mBEEF run on WCaSrO5 (space group No. 1) finished: E_mix (ref. Ca2WO5 and Sr2WO5, both C2) = 8.064 meV per atom